DFT results

When orthorhombic cobalt nickel silicide (CoNiSi2) [Pmn2_1] is calculated with DFT-PBE, the average volume per atom is 12.0 Å³ per atom.
When monoclinic Cr2Mo2FeCoB4 [P2/m] is calculated with DFT-PBE, the formation enthalpy is -0.39 eV atom⁻¹.